1. clean (110) surface of molybdenum, C atom (bonded to H and 2 C, and to Mo of the surface) of intact adsorbed (benzene)(1,3-cyclohexadiene)ruthenium, coverage = 0.89/nm2: r2SCAN on r2SCAN+rVV10 geometries (remark: partly dissociated, with a bond stretched by over 18%) Bader atomic charge q(C) in the electronic ground state -0.26 e, final-state partial charge on C from Bader analysis, including the charge of the core hole -1.17 e, screening electrons gained by the adsorbate with the core hole (Bader count, which overstates charge transfer) 0.85
2. dissociation of adsorbed CH3Cl into CH3* and Cl* on Si-terminated t-MoSi2(112) (tetragonal): r2SCAN+rVV10//rev-vdW-DF2 (remark: the same calculation in rev-vdW-DF2 missed its lab check) activation energy from the adsorbed reactant 0.73 eV, ETS − E(gas-phase reactant) 0.33 eV